{"compound": "tetragonal perovskite SrHfO₃", "system": "[110] axis strained uniaxially by -0.75%", "method": "GLLB-SC", "electron effective mass [m_0]": 0.69}
{"compound": "orthorhombic La₂Lu₂SiGeO", "space_group": "Cmcm", "method": "PBEsol", "cell volume per atom [Å³/atom]": 22.4}
{"compound": "cubic CuSnSb", "space_group": "F4̄3m", "method": "PBEsol", "arithmetic mean of the Voigt and Reuss shear moduli [GPa]": 15.75, "VRH-averaged elastic modulus E [GPa]": 44.13, "single-crystal elastic constant C11 [GPa]": 129.8, "single-crystal elastic constant C12 [GPa]": 46.89, "single-crystal elastic constant C44 [GPa]": 7.11, "Voigt-Reuss-Hill Poisson ratio ν_VRH": 0.401}
{"compound": "monoclinic Sc₄As₂Se₃", "space_group": "C2/m", "method": "HSE06", "heat of formation [eV atom⁻¹]": -1.63}
{"compound": "monoclinic Ti₂Ge₂Te₇", "space_group": "C2/m", "method": "PET-OMat-S (machine-learned potential)", "softest optical mode frequency at q = 0 (negative if unstable) [1/cm]": -45.65}
{"compound": "rhombohedral CTe₂", "space_group": "R3̄c", "system": "at 1 gigapascals", "method": "r2SCAN+D3(BJ)", "computed direct band gap [eV]": 1.038}
{"compound": "hexagonal NbAg₂", "space_group": "P6/mmm", "system": "[0001]–[11̄00] shear strain: +3.38%", "method": "r²SCAN", "D(E) averaged from about 0.2 eV below to about 0.2 eV above E_F [states/eV per atom]": 0.287, "mean carrier speed at the Fermi energy [10⁵ m/s]": 5.171, "strain energy [meV atom⁻¹]": 2.305, "τ [GPa]": 1.284}
{"compound": "trigonal Ta₂MoO₆", "space_group": "P3̄1m", "method": "r²SCAN", "D(E) averaged from about 0.2 eV below to about 0.2 eV above E_F [states/eV per atom]": 0.429, "degree of spin polarisation around E_F [%]": 7.29, "largest on-site spin moment [μ_B]": 2.046}